Calculated properties

Within RPBE on r²SCAN geometries, one impact of a neutral 5 eV H atom on p(2×2)-reconstructed Si(100) (initially bare, buckled dimers) after an uptake of 13.5 F atoms nm⁻² (normal incidence (θ = 0°), target point 0.1 Å from the highest Si atom, passing 1.30 Å from F 0.8 Å above the top and 1.50 Å from F 0.6 Å above the top, slab held at 0 K, at F_max on the projectile) (remark: not checked against measurements; one trajectory, not a mean) is found to have a P.E. w.r.t. the resting slab and a non-interacting projectile of 4.30 eV.

One impact of a neutral 50 eV Ar atom on bare TiN(100) slab (normal incidence, impact parameter 0.63 Å to a topmost N and 1.49 Å to Ti at 0.2 Å below the top, T = 0 K, at maximum force on the projectile) was studied in RPBE on r²SCAN geometries (remark: not checked against measurements; one trajectory, not a mean), where its P.E. w.r.t. the resting slab and a non-interacting projectile equals 23.28 eV.

Within r²SCAN+rVV10 on r²SCAN geometries, one impact of a neutral 15 eV Ar atom on reconstructed amorphous Al2O3 with F (incidence normal to the surface, impact site 0.1 Å from the uppermost Al atom, passing 0.84 Å from F sitting 1.3 Å above the top and 0.10 Å from Al sitting at the top, target at 0 K, taken at the strongest force on the projectile) (remark: not checked against measurements; one trajectory, not a mean; a learned potential made the glass) is found to have a P.E. w.r.t. the resting slab and a non-interacting projectile of 4.11 eV.